Simulation summary

clean W(110), reaction Mo(NMe2)4 → C8H23MoN4* + H* (by C-H scission; Mo(NMe2)4 = tetrakis(dimethylamido)molybdenum) at a full inhibitor layer of butanethiol (bound by BuSH → C4H9* + S* + ½ H2; 2.7 per nm²), less one molecule per cell,, A = 1.48 nm² per cell | rev-vdW-DF2//r2SCAN+rVV10 (remark: not checked against measurements; an unconfirmed saddle; its electronic state is in doubt) | activation energy from the adsorbed state: 0.65 eV
amorphous SiO2 with 4.1 OH groups per square nanometer, reaction O-H* + Si(OEt)4 → O-Si(OEt)3* + EtOH (first ligand exchange), A = 1.45 nm² per surface cell | rev-vdW-DF2//r2SCAN+rVV10 (remark: r2SCAN+rVV10 missed its lab check on barriers; one patch of a glass that a learned potential made) | activation barrier relative to the adsorbed state: 1.39 eV | relative energy of the transition state (zero = separated reactants): -0.05 eV | E_a,rev (from adsorbed products): 1.34 eV
(100) surface of δ-ZnCl2, ligand transfer Cl* + Al(CH3)3 → CH3* + AlCl(CH3)2, which hands CH3 to a top Zn atom (originally bonded to 4 Cl), surface area of 1.82 nm² per cell | HSE06-D3(BJ)//r2SCAN+rVV10 (remark: r2SCAN+rVV10 missed its lab check on barriers) | activation barrier relative to the adsorbed state: 0.47 eV | apparent activation barrier relative to the separated reactants: -0.10 eV | reverse reaction barrier with an intermediate as the initial state: 0.05 eV | max_(i<j) (E_j − E_i) along the reaction path, including desorption: 1.06 eV
β-Si3N4(0001) with 6.0 NH2 and 6.0 NH per nm², reaction N-H* + AlMe2(OiPr) → N-AlMe2* + iPrOH (first ligand exchange), 1.50 nm² cell | rev-vdW-DF2//r2SCAN+rVV10 (remark: r2SCAN+rVV10 missed its lab check on barriers) | energy barrier relative to the adsorbed reactants: 1.02 eV | transition state energy E_TS referenced to the non-interacting reactants: -0.62 eV | activation barrier for the reverse reaction, starting from the adsorbed products: 0.27 eV | effective activation barrier E_eff (maximum height of any state above any preceding state, desorption included): 1.88 eV
(2×1) Si0.5Ge0.5(100) with one hydrogen atom chemisorbed on each atom of the surface dimers, etch step (*Ge)2(*SiH)GeH + F(g) → (*Ge)2(*SiH)Ge• + HF(g) (F• taking H), simulation cell of 1.22 nm² | r2SCAN+rVV10 (remark: this method missed its lab check on barriers; no saddle was found; one random arrangement of the alloy; semilocal DFT tends to lower or remove radicals' barriers) | E_a from the start of the path: 0.00 eV | ΔE_overall (maximum of later-state minus earlier-state energy, incl. desorption): 0.25 eV
amorphous Al2O3 surface bearing 7.2 OH groups per nm², reaction O-H* + Ru(C6H6)(chd) → O-Ru(chd)(C6H6·H)* (Ru(C6H6)(chd) = (benzene)(1,3-cyclohexadiene)ruthenium), A = 1.11 nm² per cell | rev-vdW-DF2//r2SCAN+rVV10 (remark: r2SCAN+rVV10 missed its lab check on barriers; a lower path may exist; includes a surface proton's move; one patch of a glass that a learned potential made; the slab has a lower form) | activation energy from the adsorbed state: 1.98 eV
bare TiN(100) facet, reaction ZrCl4 → ZrCl3* + Cl* (dissociative adsorption), A = 1.16 nm² per surface cell | r2SCAN+rVV10 (remark: this method missed its lab check on barriers) | activation barrier relative to the adsorbed state: 1.49 eV | relative energy of the transition state (zero = separated reactants): -2.37 eV | barrier for the reverse reaction: 0.07 eV
dimerized Si(100)-(2×1) surface saturated with one H atom per dimer atom, reaction Si-H* + TiBr4 → Si-Br* + TiHBr3, A = 1.18 nm² per cell | r2SCAN+rVV10 (remark: this method missed its lab check on barriers) | activation energy from the adsorbed state: 1.06 eV | ΔE_TS (vs. separated reactants): 0.67 eV
(0001) face of ruthenium with atomic oxygen adsorbed in one of every four hcp hollows (2×2 periodicity), reaction RuCp2 → C10H9Ru* + H* (by C-H scission, on the surface's metal atoms; RuCp2 = bis(cyclopentadienyl)ruthenium), A = 1.01 nm² per cell | rev-vdW-DF2//r2SCAN+rVV10 (remark: r2SCAN+rVV10 missed its lab check on barriers) | activation energy from the adsorbed state: 0.37 eV | ΔE_TS (vs. separated reactants): -0.51 eV
hydrogen-covered silicon (001)-2×1 surface with a single subsurface carbon atom immediately under the reacting site, reaction Si2H6(g) + H* → SiH3* + SiH4(g) (exchange with a surface group; the molecule's Si atom gives one of its own H atoms to the leaving group, and takes the surface's) at a surface Si atom, A = 2.36 nm² per surface cell | RPBE//r2SCAN+rVV10 (remark: not checked against measurements) | activation barrier relative to the adsorbed state: 1.61 eV | relative energy of the transition state (zero = separated reactants): 1.98 eV | E_a,rev (from adsorbed products): 1.72 eV | ΔE‡_overall, largest rise from any state to a subsequent one, desorption step included: 1.98 eV
fivefold site on the (100) surface of ScF3, ligand transfer F* + BCl3 → Cl* + BFCl2, which hands Cl to a top Sc atom (originally bonded to 5 F), surface area of 1.62 nm² per cell | HSE06-D3(BJ)//r2SCAN+rVV10 (remark: r2SCAN+rVV10 missed its lab check on barriers; a higher saddle may lie on the way; a lower path may exist) | activation barrier relative to the adsorbed state: 0.33 eV | max_(i<j) (E_j − E_i) along the reaction path, including desorption: 1.22 eV
hydroxylated monoclinic-phase HfO2 (001), bridging OH site density 7.6 per nm², reaction O-H* + O-MoO2Cl* → (O)2MoO2* + HCl (later ligand exchange; following O-H* + MoO2Cl2 → O-MoO2Cl* + HCl; the grafted Mo is bonded to two O and one OH of the surface), A = 1.06 nm² per surface cell | rev-vdW-DF2//r2SCAN+rVV10 (remark: r2SCAN+rVV10 missed its lab check on barriers; a lower path may exist; the products lie above the transition state; the saddle covers only part of the step) | activation energy: 0.57 eV | ΔE‡_overall, largest rise from any state to a subsequent one, desorption step included: 1.57 eV
H-covered Al0.25Ga0.75N(0001), reaction Mg(C5H5)2(g) + H* → MgC5H5* + C5H6(g) (exchange with a surface group; the molecule's C atom bonds to the surface group's H atom, and the rest of the molecule stays on the surface) at a surface Ga atom, H on three top atoms in four, 1.04 nm² cell | RPBE//r2SCAN+rVV10 (remark: not checked against measurements; a higher saddle may lie on the way; a lower path may exist; crowded by its periodic images; one random arrangement of the alloy; other bonds change too) | activation barrier relative to the start of the reaction pathway: 1.13 eV | relative energy of the transition state (zero = separated reactants): 1.47 eV | E_a,rev (from adsorbed products): 0.26 eV
bare (10-10)-oriented GaN substrate, etch step CH3Cl(g) → CH3 (on 1 N) + Cl (on 1 Ga) (CH3Cl breaking its C-Cl bond), simulation cell of 0.99 nm² | rev-vdW-DF2//r2SCAN+rVV10 (remark: not checked against measurements) | activation barrier relative to the adsorbed reactants: 1.33 eV | transition state energy E_TS referenced to the free reactants: 0.59 eV | reverse activation barrier: 2.89 eV
clean Co(0001), reaction WCl5 → WCl4* + Cl*, A = 0.84 nm² per cell | RPBE//r2SCAN+rVV10 (remark: r2SCAN+rVV10 missed its lab check on barriers; its electronic state is in doubt) | activation energy from the adsorbed state: 0.08 eV
clean wurtzite ZnO(10-10) surface, etch step CHF3(g) → CHF2 (on 1 O) + F (on 2 Zn) (CHF3 breaking its C-F bond), simulation cell of 1.34 nm² | r2SCAN+rVV10 (remark: not checked against measurements; a lower path may exist) | activation barrier relative to the adsorbed reactants: 2.11 eV | transition state energy E_TS referenced to the free reactants: 1.49 eV | reverse activation barrier: 2.65 eV | ΔE‡_overall (maximum of E_j − E_i with state j after state i): 2.11 eV
disordered RuO2 layer on Ru(0001), with 3.8 OH per nm² (a model of ruthenium's native oxide), reaction O-[C4H12NSi]* + MoCl5 → O-MoCl4* + [C4H12NSi]Cl at a full inhibitor layer of bis(dimethylamino)dimethylsilane (bound by SiMe2(NMe2)2 + H* → SiC4H12N* + C2H7N; 1.9 per nm²), A = 1.57 nm² per cell | rev-vdW-DF2//r2SCAN+rVV10 (remark: not checked against measurements; a structure isn't fully relaxed; from a constrained structure, not a true saddle; its electronic state is in doubt; one patch of a glass that a learned potential made; the adsorbed precursor is ionized, so this holds only at about one per cell; the true top may be higher) | activation energy from the adsorbed state: 2.62 eV
native oxide of tungsten, modeled as amorphous WO3 with 4.1 OH per nm², reaction Hacac → acac* + H* (by O-H scission; Hacac = acetylacetone (enol)), A = 1.46 nm² per cell | r2SCAN+rVV10 (remark: this method missed its lab check on barriers; from a constrained structure, not a true saddle; one patch of a glass that a learned potential made) | activation energy from the adsorbed state: 0.72 eV | ΔE_TS (vs. separated reactants): -0.40 eV
amorphous Ta2O5 with 4.7 OH per nm², reaction [C6H6N]* + MoCl5 → Cl* + [C6H6N]MoCl4 at a full inhibitor layer of aniline (bound by aniline + OH* → C6H6N* + H2O; 3.9 per nm²), less one molecule per cell,, 1.27 nm² cell | r2SCAN+rVV10 (remark: not checked against measurements; an unconfirmed saddle; one patch of a glass that a learned potential made; the adsorbed precursor is ionized, so this holds only at about one per cell; the slab has a lower form) | activation energy from the adsorbed state: 0.50 eV
RuAl(110) with 4.0 Br per nm² on its terrace, etch step *AlBr + *Br → AlBr2(g) (the Al is an adatom, and takes Br from the terrace), surface area of 1.00 nm² per cell | r2SCAN+rVV10 (remark: not checked against measurements; other bonds change too; r2SCAN+rVV10's magnetism here may be an artefact; the saddle may be that of another motion) | activation energy: 1.05 eV | reverse activation barrier relative to the adsorbed products: 0.94 eV
otherwise clean Si(001)-2×1, with one As atom just under the site, reaction H* + H* → H2(g) (recombinative desorption) at neighbouring atoms of two dimers in one row (Si-H and Si-H), 2.36 nm² cell | r2SCAN+rVV10 (remark: this method missed its lab check on barriers; a bare dimer is flat rather than buckled in some state; its electronic state is in doubt; the path was followed in a higher electronic state) | activation energy: 2.36 eV | E_a,rev (from adsorbed products): 0.13 eV
β-ZrF4(100) with one added ZrF4 unit, ligand transfer F* + SiCl2(CH3)2 → Cl* + SiFCl(CH3)2, which hands Cl to the added Zr atom (originally bonded to 6 F), 1.54 nm² cell | r2SCAN+rVV10 (remark: this method missed its lab check on barriers) | activation barrier relative to the adsorbed state: 0.64 eV | apparent activation barrier relative to the separated reactants: -0.04 eV | reverse activation barrier relative to the adsorbed products: 0.89 eV | max_(i<j) (E_j − E_i) along the reaction path, including desorption: 0.91 eV
glassy HfAl2O5, reaction Al-O + NH3 → Al-NH2 + H-O of one molecule with one Al-O bond, single reaction site picked for a low TS: breaking bond 1.8 Å, first shell of attacked Al 4 O, first shell of leaving O 3 Al, angles to the bond at leaving atom 120° and 131° | rev-vdW-DF2 on r2SCAN+rVV10 geometries (remark: barely checked against measurements; a learned potential made the glass; other bonds change too; probably about 0.2 eV too low, to judge by coupled cluster on molecules; the search is unsure in glasses with a metal; includes the molecule's move from another atom, where it may react more easily) | activation energy E_a from the lowest-energy pre-reaction state at the bond: 0.32 eV
fluorinated m-ZrO2(-111) with 18.0 F/nm², ligand transfer F* + AlCl3 → Cl* + AlFCl2, which hands Cl to a top Zr atom (originally bonded to 5 F and 3 O), surface area of 1.33 nm² per cell | rev-vdW-DF2//r2SCAN+rVV10 (remark: r2SCAN+rVV10 missed its lab check on barriers; a higher saddle may lie on the way; the starting site has a lower form; the surface is metastable, as it has a lower form) | activation barrier relative to the adsorbed state: 0.74 eV | apparent activation barrier relative to the separated reactants: -0.39 eV | reverse activation barrier relative to the adsorbed products: 0.01 eV | max_(i<j) (E_j − E_i) along the reaction path, including desorption: 1.28 eV
hydroxylated bixbyite In2O3(111) (3.4 bridging OH nm⁻²), reaction O-GaMe2* + H2O → O-GaMe(OH)* + CH4 (co-reactant's ligand exchange; following O-H* + GaMe3 → O-GaMe2* + CH4; the grafted Ga is bonded to one O and one OH of the surface), A = 1.78 nm² per surface cell | RPBE//r2SCAN+rVV10 (remark: r2SCAN+rVV10 missed its lab check on barriers; the barrier may be largely the molecule's release from another site) | activation barrier relative to the adsorbed state: 0.98 eV | relative energy of the transition state (zero = separated reactants): 0.54 eV | ΔE‡_rev (referenced to an intermediate): 0.71 eV | ΔE‡_overall, largest rise from any state to a subsequent one, desorption step included: 1.34 eV
zinc-blende ZnS(110), with one H2S for each top Zn, a third of them split into SH and H, etch step *Zn + *SH + HBr(g) → *Zn-Br + H2S(g) (HBr turning SH into H2S), surface area of 1.22 nm² per cell | rev-vdW-DF2//r2SCAN+rVV10 (remark: not checked against measurements; a barrierless path may exist; the reference surface relaxed to a lower form; the saddle covers only part of the step) | E_a (relative to an intermediate): 0.38 eV | apparent activation barrier relative to the separated reactants: -0.09 eV
otherwise H-covered Si(001)-2×1, with one Sb atom in the nearest like top site that isn't bonded to the site, reaction SiH2Cl2(g) → SiH2Cl* + Cl* (dissociative adsorption) at the two atoms of one dimer (bare Si and bare Si), no H on Sb, 2.36 nm² cell | rev-vdW-DF2//r2SCAN+rVV10 (remark: r2SCAN+rVV10 missed its lab check on barriers) | activation barrier relative to the adsorbed state: 0.08 eV | relative energy of the transition state (zero = separated reactants): -0.34 eV | barrier for the reverse reaction: 1.93 eV | overall barrier height, largest energy difference between any state and a later, higher one: 0.08 eV
clean (110) surface of GaAs, reaction Si (adatom) + Ga (top layer) → Si (top layer) + Ga (adatom) (an adatom's exchange into the top layer), A = 1.35 nm² per surface cell | HSE06-D3(BJ)//r2SCAN+rVV10 (remark: not checked against measurements) | activation energy: 0.89 eV | barrier for the reverse reaction: 1.74 eV
HfF4(100) plus one HfF4 unit, ligand transfer F* + AlCl(CH3)2 → Cl* + AlF(CH3)2, which hands Cl to the added Hf atom (originally bonded to 6 F), surface area of 1.52 nm² per cell | RPBE//r2SCAN+rVV10 (remark: r2SCAN+rVV10 missed its lab check on barriers; a barrierless path may exist; a higher saddle may lie on the way; a lower path may exist) | activation barrier relative to the adsorbed state: 0.49 eV | apparent activation barrier relative to the separated reactants: -0.25 eV | reverse activation barrier relative to the adsorbed products: 0.49 eV | max_(i<j) (E_j − E_i) along the reaction path, including desorption: 0.89 eV